magnesium-doped zinc blende ZnO, 50 at.% on the cation sublattice, zero external stress, random alloy modelled by one Zn24Mg24O48 SQS by DFT-PBEsol (remark: not checked against measurements) → energy difference from the wurtzite phase, E − E_wurtzite 32.0 meV per formula unit
beta-Si3N4, titanium substitutional on silicon (TiSi), net magnetization 0 μB (q = 0), 1 μB (q = -1) by r2SCAN + one-dimensional multiphonon theory with HSE06 coupling (remark: such values missed their lab check badly, and real capture can be far faster) → σ_n(T = 300 K) for direct multiphonon capture of an electron at a defect of charge 0 3.9e-17 cm²
a-In–Ga–Zn–O with cation ratio In:Ga:Zn = 10:1:1, O atom (bonded to 3 In; 2.90 Å from the defect) at an O vacancy holding one H (charge -1; as H on metal; the missing O was bonded to 3 In; nearest metals Ga at 1.6 Å, In at 2.1 Å, In at 2.1 Å, In at 2.2 Å and In at 3.9 Å) by HSE06 on r2SCAN geometries (remark: such values missed their lab check; a learned potential made the glass; it may ionize in a larger cell; metals trap two of the electrons, and in HSE06 such forms are almost never as stable as charge +1) → ¹⁷O quadrupole coupling C_Q (eQV_zz/h) 4.60 MHz
clean molybdenum (110) surface, reaction phenol → C6H5O* + H* (by C-H scission), at a gas pressure of 10 Pa, in a 1.12 nm² simulation cell by transition-state theory on r2SCAN+rVV10 (remark: this method missed its lab check on sticking probabilities; assumes that the H is carried off; with estimated vibrations) → log10 of the net turnover frequency in s⁻¹ at 150 °C, neglecting competing reactions 3.2, log10 of the net turnover frequency in s⁻¹ at 250 °C, neglecting competing reactions 4.3, log10 of the net turnover frequency in s⁻¹ at 350 °C, neglecting competing reactions 4.3, log10 of the net turnover frequency in s⁻¹ at 450 °C, neglecting competing reactions 4.3
one Kr atom on free-standing graphene with a six-atom hole (one ring), in its physisorption well by r2SCAN+rVV10 → guest–midplane distance 2.38 angstrom, lateral separation from the defect centre 0.01 angstrom, Bader charge on Kr 0.00 e, nearest-neighbor distance from guest Kr to sheet C 3.77 angstrom, maximum displacement of the membrane atoms 0.02 angstrom, total magnetic moment 0.00 μB
the gas-phase dissociative electron attachment e⁻ + B(SH)2 → B(SH) + SH⁻ by B2GP-PLYP-D3(BJ)//ωB97X-D3(BJ) (remark: not checked against measurements) → thermodynamic energy threshold E_thr at 0 K 1.33 eV
GaN, vacancy-magnesium pair (VN–MgGa), in the q = +2 charge state by DFT-r2SCAN → average partial charge from Bader analysis of 2 gallium atoms 3.9 Å away from the defect center 1.61 e, average partial charge from Bader analysis of 2 nitrogen atoms 4.2 Å away from the defect center -1.59 e
cubic TiN (space group Fm-3m), cobalt substitutional on nitrogen (CoN) by DFT-r2SCAN (remark: not checked against measurements) → E_sol(Co) vs. bulk Co and N2 6.15 eV
amorphous In-Ga oxide (In:Ga = 1:1), O atom (of a hydroxyl; neighbours Ga at 2.06 Å (which has 5 O), In at 2.25 Å (5 O); H at 0.980 Å; 0.98 Å from the defect) at interstitial H (charge -1; as a hydroxyl; nearest metals Ga at 2.5 Å, In at 2.6 Å, Ga at 2.8 Å, In at 3.2 Å and In at 3.3 Å) by DFT-r2SCAN (remark: not checked against measurements; a learned potential made the glass; metals trap two of the electrons, and in HSE06 such forms are almost never as stable as charge +1; without the cell's charged background, about 0.2 eV higher per unit of positive charge; with the core hole its sign may differ) → initial-state ΔBE(O 1s) vs. the O mean in the defect-free film -0.09 eV, initial-state ΔBE(O 1s) vs. the same atom without the defect -0.04 eV
Si vacancy on Rh-terminated Pnma Rh2Si(100), lowest-energy termination, no surface reconstruction by r2SCAN + transition-state theory with r2SCAN vibrations (remark: this method missed its lab check on pure metals' adatoms) → base-10 logarithm of the defect diffusion coefficient (cm²/s) across [010] at 300 °C -19.3, log10 of the surface mass-transport diffusivity δD (cm³/s) at 100 °C across [010], stoichiometric crystal -46.8, log10 of the surface mass-transport diffusivity δD (cm³/s) at 300 °C across [010], stoichiometric crystal -33.4, log10 of the surface mass-transport diffusivity δD (cm³/s) at 400 °C across [010], stoichiometric crystal -29.7
single gas-phase pair of neutral He and Cs atoms, ΔE = E_pair − ΣE_atom, lowest electronic state identified by scalar-relativistic ωB97M-V (remark: not checked against measurements) → pair potential V(r) at r = 2.4 Å 0.384 eV, pair potential V(r) at r = 2.6 Å 0.220 eV, pair potential V(r) at r = 2.8 Å 0.138 eV, pair potential V(r) at r = 3 Å 0.096 eV, pair potential V(r) at r = 3.25 Å 0.068 eV, pair potential V(r) at r = 3.5 Å 0.051 eV
CHNHC on the (111) surface of iridium by rev-vdW-DF2 → minimum adsorbate–surface C–Ir distance 1.96 angstrom, longest intra-adsorbate C-N bond length 1.42 angstrom, d(N–H) in the adsorbate 1.02 angstrom, d(C–H) in the adsorbate 1.09 angstrom
HI on the silicon-terminated IrSi(011) surface, Miller index referred to axes b < a < c by r2SCAN+rVV10//rev-vdW-DF2 (remark: the same calculation in rev-vdW-DF2 missed its lab check; some starts fell apart, so it may be short-lived) → binding energy to the surface (negative if bound) -0.48 eV
β-Ga2O3 film (C2/m phase, (100) orientation, free-standing, 6 cation layers), indexed using lattice parameters 12.2, 3.0 and 5.8 Å, 2×1 simulation cell, 1 NH3 per 35 Å² added to each of the two surfaces by LDA on r2SCAN+rVV10 geometries (remark: not checked against measurements; sensitive to the arrangement of H) → magnitude of the vacuum-level offset between the two faces 0.00 eV
SiMe3Cl adsorbed on Si0.5Ge0.5(100)-(2×1), with one H on each dimer atom, coverage 0.82 per nm², intact by r2SCAN+rVV10 (remark: one random arrangement of the alloy) → deformation energy of the surface 0.01 eV, E_def(adsorbate) 0.00 eV, interaction energy between the distorted adsorbate and distorted surface -0.34 eV, adsorption energy contribution from nonlocal vdW correlation -0.26 eV
Hf(MeCp)2Me(OMe) adsorbed on Ru(0001), with a quarter layer of O in hcp hollows (2×2), coverage 0.57 per nm², reacted: split into HfC13H17O (on O) and CH3 (on Ru), 1 Hf-C bond opened by rev-vdW-DF2 (remark: not checked against measurements; other products may be lower) → reactive adsorption energy from the gas (negative if exothermic) -2.36 eV
elementary step SiH* → H* + Si* on the (100) surface of CoSi terminated by both Co and Si by rev-vdW-DF2 → breaking Si-H bond distance at the TS 2.17 angstrom, ν_imag of the transition state (magnitude, slab frozen) 153 cm⁻¹, transition-state net Bader charge of the adsorbate 0.07 e, ΔZPE‡ (forward) -0.03 eV
single gas-phase pair of neutral Ne and Zr atoms, ΔE = E_pair − ΣE_atom, lowest electronic state identified by scalar-relativistic CCSD(T) (remark: not checked against measurements) → pair potential V(r) at r = 0.3 Å 3128.8 eV, pair potential V(r) at r = 0.35 Å 2130.9 eV, pair potential V(r) at r = 0.4 Å 1510.6 eV, pair potential V(r) at r = 0.45 Å 1108.0 eV, pair potential V(r) at r = 0.5 Å 831.2 eV, pair potential V(r) at r = 0.6 Å 472.9 eV
the reaction CCCC* → 2 C2* on Si-terminated Mo3Si(110) by r2SCAN+rVV10//rev-vdW-DF2 (remark: the same calculation in rev-vdW-DF2 missed its lab check) → forward activation barrier from the adsorbed reactant 1.07 eV
single gas-phase pair of neutral Ge and Hf atoms, spin-polarized (unrestricted), lowest state found by scalar-relativistic r2SCAN (remark: spin-contaminated, so the true ground state's may differ) → net number of unpaired electrons at 1.4 Å 0.00, net number of unpaired electrons at 1.5 Å 0.00, net number of unpaired electrons at 1.6 Å 0.00, net number of unpaired electrons at 1.8 Å 0.00, net number of unpaired electrons at 2 Å 0.00
otherwise hydrogen-covered silicon (110) face, band of the antisymmetric Si-H stretch of SiH3 bonded to Ge (2 modes per cell) at the reacting site after the step Si2H6(g) → SiH3* + SiH3* (at two bonded surface atoms (bare Ge and bare Ge)), cell covering 1.3 square nanometres by rev-vdW-DF2 (remark: the product may have lower forms) → average bond length for the stretching mode 1.498 angstrom
single gas-phase pair of neutral Ar and Ta atoms, ΔE = E_pair − ΣE_atom, lowest electronic state identified by scalar-relativistic ωB97M-V (remark: not checked against measurements) → pair potential V(r) at r = 0.7 Å 576.2 eV, pair potential V(r) at r = 0.8 Å 353.6 eV, pair potential V(r) at r = 0.9 Å 221.3 eV
NH* + O* → OH* + N* on an Al-terminated Al3Ti(110) slab by RPBE//rev-vdW-DF2 (remark: not checked against measurements) → energy change of the surface reaction, each species adsorbed on its own 0.99 eV
aqueous cleavage of the In-O bond of In(OH)2(H2O)-OSi(OH)3 (a cluster model of a silicate of In) by acid hydrolysis with H3O⁺, 3 more waters included explicitly, 1 mol dm⁻³ etchant, proceeds by hydrolysis by LC-ωPBE-D3(BJ)/SMD//B3LYP-D4 (remark: this method missed its lab check; the change with temperature is unreliable; the metal has fewer neighbors than in many solids, so may react far more easily than its film; the metal may hold too few waters; ωB97M-V's barriers on metals are below measured ones; forms with a further bridge, which can be much lower, were left out) → log10(k_Eyring/s⁻¹) per bond at 80 °C with 1 mol/L etchant 6.6, log10(k_Eyring/s⁻¹) per bond at 160 °C with 1 mol/L etchant 7.7
InAl7N8 (space group Cm), Gd on In's site, an ordered alloy by r2SCAN with HSE06 band edges + a polaron self-interaction correction (remark: such peaks were too low in GaN) → peak photon energy emitted if electron capture by the +1 charge state is radiative 3.21 eV
aqueous equilibrium [Y(H2O)8]³⁺ + C6H5O7³⁻ ⇌ [Y(C6H5O7)(H2O)5] + 3 H2O, ligand, in any protonation state: citrate by ωB97M-V/C-PCM//B3LYP-D4 with no outer waters (remark: the same calculation in ωB97M-V/SMD missed its lab check) → binding constant expressed as log10 K at 25 °C 36.9
2H-MoS2 (space group P63/mmc), boron interstitial defect (B_i) by r2SCAN+rVV10 (remark: this charge state isn't settled) → boron Bader net charge at a total defect charge of -3 0.25 e
interstitial O in amorphous In-Zn oxide (In:Zn = 1:1), charge -1, with O bonded to Zn at 1.94 Å, Zn at 2.14 Å, In at 2.17 Å, In at 2.19 Å by DFT-r2SCAN (remark: a learned potential made the glass) → Bader partial charge on that oxygen -1.14 e
InGaZnO4 (space group P2/m), W on In's site next to a vacancy of In, Ga and Zn ordered in rows, charge 0, on the In site with 6 O at 2.15 to 2.21 Å and the In site with 6 O at 2.17 to 2.23 Å, atom: O with 1 W at 1.83 Å, 1 Ga at 2.07 Å and 1 In at 2.43 Å, 1.8 Å from the defect by HSE06 ΔSCF on r2SCAN geometries (remark: such values missed their lab check) → O 1s XPS chemical shift vs. the equivalent site in the defect-free crystal 0.95 eV, O 1s core-level binding energy shift relative to the average over O sites in the perfect crystal 0.85 eV
orthorhombic In4PtSr (space group Cmcm), structure optimized with r2SCAN, axes chosen so that b > c > a by PBEsol + Boltzmann transport with a constant mean free path (remark: the same calculation in r2SCAN missed its lab check; a component's sign depends on the scattering that is assumed) → ordinary Hall coefficient R_0 at 295 K in a weak field parallel to a (negative for electron-like carriers) -1.16 ×10⁻¹⁰ m³/C, low-field ordinary Hall constant at 295 K for a field applied along the b direction (positive if hole-like) 0.740 ×10⁻¹⁰ m³/C, R_H (ordinary, B → 0, B ∥ c, T = 295 K, negative if electron-like) 3.45 ×10⁻¹⁰ m³/C, 295 K ordinary Hall coeff. (low field, avg. over directions, − for electrons, + for holes) 1.01 ×10⁻¹⁰ m³/C
the aqueous oxidation of the Ga-As bond of GaCl2(H2O)-AsH2 (a cluster model of GaAs) by H2O2, 3 further explicit waters, etchant at 1 mol/L, an alternative to the lowest path found, multistep oxidation by LC-ωPBE-D3(BJ)/SMD//B3LYP-D4 (remark: this method missed its lab check; the metal has fewer neighbors than in many solids, so may react far more easily than its film; the metal may hold too few waters; ωB97M-V's barriers on metals are below measured ones) → Gibbs free energy barrier at 25 °C (largest rise from the reactants or any preceding minimum) 122.8 kJ/mol
gas-phase reaction AsH2(OiPr) → AsH2(OH) + propene by transition-state theory on PBE0-D3(BJ) (remark: not checked against measurements) → log10 k∞ (s⁻¹) at 200 °C -13.0, log10 k∞ (s⁻¹) at 300 °C -8.3, log10 k∞ (s⁻¹) at 400 °C -5.0